{"compound": "D022 Ni3V", "system": "(001)-plane biaxial strain: +0.75%", "method": "r2SCAN+rVV10", "DOS within ~0.2 eV of EF [states/eV per atom]": 0.607, "mean Fermi velocity ⟨vF⟩ [10⁵ m/s]": 2.908, "strain-induced change in total energy [meV atom⁻¹]": 1.166, "mean biaxial stress (tension positive) [GPa]": 2.415}
{"compound": "ZrN", "space_group": "P-62m", "method": "DFT-r2SCAN", "DOS within ~0.2 eV of EF [states/eV per atom]": 0.652}
{"compound": "NbRu4Mo", "space_group": "P-6m2", "system": "on the lattice of NbW4Mo", "method": "DFT-HSE06", "DOS within ~0.2 eV of EF [states/eV per atom]": 0.289}
{"compound": "Y4Hg3Zn", "space_group": "P4/mmm", "system": "at 8 GPa", "method": "vdW-DF3-opt1", "DOS within ~0.2 eV of EF [states/eV per atom]": 1.073}
{"compound": "Ti2Cr", "space_group": "Cmcm", "system": "-1.5% biaxial strain in the (001) plane, other dimensions held", "method": "DFT-HSE06", "DOS within ~0.2 eV of EF [states/eV per atom]": 0.834, "strain-induced change in total energy [meV atom⁻¹]": 7.200, "mean biaxial stress (tension positive) [GPa]": -5.278}
{"compound": "Ni2HfSi2", "space_group": "I4/mmm", "system": "uniaxial [001] strain of +2%", "method": "DFT-PBEsol", "DOS within ~0.2 eV of EF [states/eV per atom]": 0.582, "ħω_p (directional average) [eV]": 5.281, "basal-plane Drude plasma energy ħω_p [eV]": 4.563, "Drude ħω_p (c-axis component) [eV]": 6.484, "direction-averaged ρλ [10⁻¹⁶ Ω m²]": 9.715, "basal-plane ρλ [10⁻¹⁶ Ω m²]": 11.85}
{"compound": "CoGe2", "space_group": "Fm-3m", "method": "SCAN+rVV10", "DOS within ~0.2 eV of EF [states/eV per atom]": 0.416, "mean Fermi velocity ⟨vF⟩ [10⁵ m/s]": 6.547}
{"compound": "Al2CuAg", "space_group": "Cmme", "method": "DFT-PBEsol", "DOS within ~0.2 eV of EF [states/eV per atom]": 0.296}
{"compound": "ZnSc2Hf", "space_group": "P4/mmm", "method": "WC", "DOS within ~0.2 eV of EF [states/eV per atom]": 1.074, "mean Fermi velocity ⟨vF⟩ [10⁵ m/s]": 2.218}
{"compound": "NiAs-type AlAs", "space_group": "P63/mmc", "system": "+2% strain along [0001], no Poisson relaxation", "method": "AM05", "DOS within ~0.2 eV of EF [states/eV per atom]": 0.230, "mean Fermi velocity ⟨vF⟩ [10⁵ m/s]": 6.191, "strain-induced change in total energy [meV atom⁻¹]": 2.818, "uniaxial stress (tension positive) [GPa]": 2.826}
{"compound": "Al5N4P", "space_group": "I-4m2", "method": "DFT-r2SCAN", "DOS within ~0.2 eV of EF [states/eV per atom]": 0.045}
{"compound": "rock-salt ZrC", "system": "uniaxial [111] strain of -2%", "method": "HSEsol", "DOS within ~0.2 eV of EF [states/eV per atom]": 0.107, "strain-induced change in total energy [meV atom⁻¹]": 6.921, "uniaxial stress (tension positive) [GPa]": -8.594}